DFT results

## delafossite YCuO2 [R-3m], Zr on Y's site
r²SCAN with HSE06 band edges results
ε(+/−) − E_v: 2.86 eV
E_c − ε(+/−): 1.06 eV

## SrBiO2Br [Cmcm, No. 63], point defect V_Sr
r²SCAN with HSE06 band edges results
ε(−/2−) − E_v: 1.14 eV
E_c − ε(−/2−): 3.11 eV